First-principles data

BiSbSe₃ (R3m, #160), sheet, 2-layer slab by DFT-LDA => ionization energy 5.55 eV
ordered Hf₀.₅Ti₀.₅Se₂ (C2/m, #12), sheet, number of layers: 1 by r2SCAN+D3(BJ) => ionization energy 5.57 eV
ordered Ga₀.₅Al₀.₅N (P3m1, #156), (11-20)-oriented surface, 6.3-Å-thick slab by DFT-LDA => ionization energy 6.14 eV
Ge₃Si₂Sn (Imm2, #44), (010)-oriented surface, H-passivated thin film, t = 12.1 Å by LAK => ionization energy 4.30 eV
rock-salt SrO (Fm-3m), (110) surface, 3.6 Å film by r2SCAN meta-GGA => ionization energy 3.27 eV
In₂S₂Se (C2, #5), (100)-oriented surface, 9.9-Å-thick slab by r2SCAN+D3(BJ) => ionization energy 6.20 eV
w-boron nitride (P6₃mc, #186), (11-20)-oriented surface, 6.4-Å-thick slab by HSE06@PBE => ionization energy 7.35 eV
CaSb₂Zn₂ (P-3m1, #164), (10-11)-oriented surface, 10.4-Å-thick slab by r2SCAN meta-GGA => ionization energy 4.24 eV
ordered SnS₁.₅Se₀.₅ (Pm, #6), sheet, number of layers: 1 by vdW-DF-cx (remark: doubtful) => ionization energy 6.40 eV
ordered GaSe₀.₅S₀.₅, sheet by PBE+D4 (remark: doubtful) => ionization energy 5.92 eV
lithium thiogallate (I-42d, #122), (110)-oriented surface, 10.0-Å-thick slab by optB88-vdW => ionization energy 6.37 eV
cubic indium nitride, (110)-oriented surface, 8.8-Å-thick slab by DFT-LDA => ionization energy 5.46 eV
chalcopyrite cadmium germanium arsenide, (110)-oriented surface, 8.4-Å-thick slab by PBEsol+D3(BJ) => ionization energy 4.97 eV
CdHg₃S₃Se₃Zn₂ (P31m, #157), (10-10)-oriented surface, 12.4-Å-thick slab by DFT-LDA => ionization energy 5.71 eV
barium disulfide (Cmcm, #63), (001)-oriented surface, 9.0-Å-thick slab by RPBE => ionization energy 3.55 eV
Ge₅Sn (Imm2, #44), (010)-oriented surface, H-passivated thin film, t = 18.5 Å by PBE+D3(BJ) => ionization energy 4.13 eV
InGaAl2N4 (Cm), (010) surface, 6.5 Å film by PBE0@PBE => ionization energy 6.72 eV
HfVO4, (110) film, about 7 Å thick ({100} on the underlying tetragonal axes) by DFT (PBE) => ionization energy 4.75 eV
wurtzite GaAs (P63mc), (10-10) surface, 7.0 Å film by PBE0@PBE => ionization energy 5.72 eV [experiment: GaAs (F-43m): ionisation energy = 5.56 eV]
Ge2N2O (Cmc21), (010) surface, 11.7 Å film by HSE06@PBE => ionization energy 7.51 eV
HfSnS4 (C2/m), sheet, 1 layer by DFT (PBE) => ionization energy 6.53 eV
MgHg2S2Se (P3m1), (11-20) surface, 4.2 Å film by DFT (PBEsol) => ionization energy 5.96 eV
wurtzite zinc selenide (P6₃mc, #186), (11-20)-oriented surface, 11.9-Å-thick slab by PBE+D3(BJ) => ionization energy 5.78 eV [experiment: ZnSe (F-43m): ionisation energy = 6.76 eV]
zirconium disulfide, sheet by HSE06 hybrid DFT => ionization energy 6.96 eV